DFT results

crystal & symmetry & system & theory & energy in BEEF-vdW above the mixture of its competing phases [meV per atom] \\
\hline
Ta$_5$N$_6$ & P6$_3$/mcm & compare: mixture & BEEF-vdW against the same mixture relaxed again & 11 \\